Task: estimate the DFT (LDA) result for the (100) surface of Ba6Au2Al (Fmmm) (11.4 Å film) (remark: doubtful: it includes the strain energy of another functional's geometry).
Answer: surface energy 0.6 J m⁻²

Task: estimate the DFT-PBEsol result for a neutral tellurium vacancy defect (next to 1 Cd, 2 Hg and 1 Zn) in Zn$_4$Hg$_3$CdTe$_8$ (No. 25) (32-atom supercell, elemental reference states).
Answer: ΔE$_f$ 1.9 eV

Task: estimate the HISS result for tungsten on the niobium site in NiAs-type NbS (No. 194) (1 out of 24).
Answer: N(E) within ~0.4 eV of E$_F$ 0.474 states/eV per atom

Task: estimate the r2SCAN+SOC result for neutral antisite strontium on the calcium sublattice in Au$_2$CaSr$_2$ (No. 127) (40-atom supercell, elemental reference states) (remark: doubtful: it includes the strain energy of another functional's geometry).
Answer: ΔE$_f$ 0.1 eV

Q: What does DFT (r2SCAN) give for hydrogen on the oxygen site (3-fold site) in PdTeO$_3$ (No. 11) (1 out of 18)?
A: The total spin magnetic moment of the cell is 1 μ_B and the largest local magnetic moment (spin contribution) is 0.293 μ_B.

Task: estimate the DFT-PBEsol result for Fr2SnI4 (I4/mmm).
Answer: mean atomic volume 52 Å³ per atom

Q: What does sX-LDA give for the YKTe$_2$ (10$\bar{1}$0) surface (No. 166) (7.7 Å thick layer)?
A: The calculated bandgap energy is 0.7 eV.

Q: What does DFT-PBEsol give for the SnGa$_2$AuSr (100) surface (No. 44) (8.7 Å thick layer) (remark: doubtful)?
A: The N(E) within ~0.2 eV of E$_F$ is 0.536 states/eV per atom.

Q: What does DFT-PBEsol give for magnesium on the platinum site in Al$_3$Pt$_2$ (No. 164) (1 out of 18)?
A: The substitution energy is 3.1 eV.

Task: estimate the hybrid DFT (HSE06) result for Cr$_4$TaSc (No. 216).
Answer: N(E) within ~0.4 eV of E$_F$ 0.391 states/eV per atom, G$_{VRH}$ 76.29 GPa, polycrystalline Young's modulus (Hill) 205.4 GPa, second-order elastic constant C$_{11}$ 296.8 GPa, second-order elastic constant C$_{12}$ 185.6 GPa and second-order elastic constant C$_{44}$ 94.32 GPa

Q: What does DFT-PBEsol give for a (10-11) film of Sr4In2Ga (about 14 Å thick (on the ordered crystal's own axes))?
A: The work function is 2.9 eV.

Q: What does MACE-MPA-0 (machine-learned potential) give for Ta substituting for Ru in Ca2Ru2O7 (I41/amd) (1 in 8)?
A: The substitution energy is -7.0 eV.

Task: estimate the optPBE-vdW result for neutral antisite rhodium on the antimony sublattice (5-fold site) in Rh$_4$YLa$_2$Sb$_3$ (No. 115) (supercell of 30 atoms).
Answer: N(E) within ~0.4 eV of E$_F$ 0.707 states/eV per atom

Q: What does r2SCAN+D3(BJ) give for phosphorus on the sulfur site (site 2 of 3) in Al$_2$Ga$_6$Se$_5$S$_3$ (No. 156) (1 out of 9)?
A: The total spin magnetic moment of the cell is 1 μ_B and the largest local magnetic moment (spin contribution) is 0.318 μ_B.

Q: What does hybrid DFT (HSE06) give for GaScO$_3$ (No. 146)?
A: The calculated largest eigenvalue gap in the neighborhood of the Fermi level is 5.841 eV and the calculated highest occupied to lowest unoccupied eigenvalue gap is 5.841 eV.

Q: What does hybrid DFT (HSE06) give for the GaZnBa (11$\bar{2}$0) surface (No. 194) (8.7 Å thick layer)?
A: The work function is 2.8 eV.